Computed values

Q: What does LDA give for ordered SnZnTe₁.₂₅Se₀.₇₅ (Cmm2, #35) (remark: doubtful: it includes the strain energy of another functional's geometry)?
A: The energy of mixing from SnZnSe2 and SnZnTe2 in the Pmn21 structure is 14.14 meV/atom.